Calculated properties

* the reaction CH3O* → CH3* + O* on Pt(111): optB88-vdW//rev-vdW-DF2 (remark: not checked against measurements) reaction energy with each species adsorbed separately -0.31 eV
* clean (110) surface of tungsten, reaction Mo(cht)(CO)3 → Mo(cht)(CO)2* + CO* (Mo(cht)(CO)3 = tricarbonyl(cycloheptatriene)molybdenum) at a full inhibitor layer of 3-hexyne (bound by hexyne → C6H9* + ½ H2; 3.4 per nm²), A = 1.48 nm² per cell: rev-vdW-DF2//r2SCAN+rVV10 (remark: not checked against measurements; a product has no bond to the surface, and might desorb) reaction energy to the adsorbed products, relative to the separated reactants 1.23 eV
* a-SiO2 with an OH site density of 4.1 sites/nm², reaction [C5H13O2Si]* + Mo(cht)(CO)3 → [C5H13O2Si]Mo(cht)(CO)2* + CO (Mo(cht)(CO)3 = tricarbonyl(cycloheptatriene)molybdenum) at a full inhibitor layer of trimethoxy(propyl)silane (bound by Si(nPr)(OMe)3 + H* → SiC5H13O2* + CH4O; 2.8 per nm²), less one molecule per cell,, A = 1.45 nm² per cell: r2SCAN+rVV10 (remark: not checked against measurements; one patch of a glass that a learned potential made; the slab has a lower form) reaction energy to the adsorbed products, relative to the separated reactants 0.72 eV, ΔEr for non-interacting reactants going to non-interacting products 0.84 eV
* a-Al2O3 with an OH site density of 7.2 sites/nm², reaction [C6H6N]* + MoOCl4 → Cl* + [C6H6N]MoOCl3 at a full inhibitor layer of aniline (bound by aniline + OH* → C6H6N* + H2O; 4.5 per nm²), less one molecule per cell,, A = 1.11 nm² per cell: rev-vdW-DF2//r2SCAN+rVV10 (remark: not checked against measurements; one patch of a glass that a learned potential made; the slab has a lower form) ΔEr for non-interacting reactants going to non-interacting products -0.41 eV
* CHCHC(C)O(ads) → CCHC(C)O(ads) + H(ads) on the Ru(10-15) surface: RPBE//rev-vdW-DF2 (remark: not checked against measurements) reaction energy with each species adsorbed separately -0.39 eV
* reaction HiPr-amd* → iPr-amd* + H* on Cu(111), HiPr-amd: N,N'-diisopropylacetamidine, iPr-amd: N,N'-diisopropylacetamidinate: optB88-vdW//rev-vdW-DF2 (remark: not checked against measurements) reaction energy with each species adsorbed separately 0.23 eV
* amorphous InGaZnO4 surface bearing 6.9 OH groups per nm², reaction O-H* + O-SiMe2(NMe2)* → (O)2SiMe2* + HNMe2 (later ligand exchange; following O-H* + SiMe2(NMe2)2 → O-SiMe2(NMe2)* + HNMe2; the grafted Si is bonded to one O of the surface), A = 1.16 nm² per surface cell: RPBE//r2SCAN+rVV10 (remark: not checked against measurements; may be largely strain; one patch of a glass that a learned potential made; other bonds change too) ΔE to the non-interacting products (reaction energy) 0.29 eV, ΔE_rxn (adsorbed products, before desorption) 1.14 eV, desorption energy of the gas-phase product -0.85 eV
* (2×1) Si0.5Ge0.5(100) with one chlorine atom chemisorbed on each atom of the surface dimers, etch step (*Ge)SiCl3 + *Ge-Cl → *Ge-*Ge + SiCl4(g), where the two that stay were already bonded before the step (SiCl4 leaving, with a neighbour's Cl; once the site has reacted with 2 HCl), Si site with initial Si-Cl bond lengths of 2.03, 2.03 and 2.04 Å and Si-Ge of 2.43 Å, cleavage of the 2.43 Å bond, 1.22 nm² surface cell: r2SCAN+rVV10 (remark: not checked against measurements; includes the strain of a crowded layer; one random arrangement of the alloy) reaction energy (to the separated products, at the best site found) 0.51 eV